DFT results

| crystal | case | method | remark | EA [eV] |
|---|---|---|---|---|
| WSeTe | sheet, +2% biaxial strain in its plane | DFT-PBE | doubtful | 3.50 |
| MoSe2 | freestanding sheet | DFT-PBEsol | - | 3.80 |
| ordered W0.5Mo0.5STe | freestanding sheet, +2% biaxial strain in its plane | DFT (LDA) | - | 4.39 |
| WSe2 | sheet | HSE06@PBE | - | 3.19 |
| SnGeSe2 | sheet, +2% uniaxial strain along a shortest lattice vector | rev-vdW-DF2 | doubtful | 3.86 |
| Sn2SSe | sheet | DFT-PBEsol | - | 3.40 |
| LiCuBr2 | sheet, -0.5% uniaxial strain in its plane, at right angles to a shortest lattice vector | DFT-PBE | doubtful: the reference from which the result counts may be unsound | 3.16 |
| Bi2GaSbTe6 | freestanding sheet | DFT-HSE06 | - | 4.65 |
| ordered GaTe0.5Se0.5 | freestanding sheet | DFT-HSE06 | doubtful | 3.36 |
| V2Se3Te | sheet | DFT-PBE | doubtful | 4.95 |
| MoSSe | freestanding sheet, +2% biaxial strain in its plane | DFT-PBE | doubtful | 4.77 |
| ordered W0.5Mo0.5S2 | freestanding sheet | DFT-HSE06 | - | 4.01 |
| MoS2 | sheet, on the lattice of MoSe2 | MS2 | - | 4.99 |
| WTeS | sheet | DFT-PBEsol | - | 3.48 |
| InS | freestanding sheet, +3.2% uniaxial strain in its plane, at right angles to a shortest lattice vector, other dimensions held | DFT-PBEsol | - | 4.67 |
| Sb4Ga2Se6Te3 | freestanding sheet, +4% biaxial strain in its plane | DFT-PBE | doubtful | 4.43 |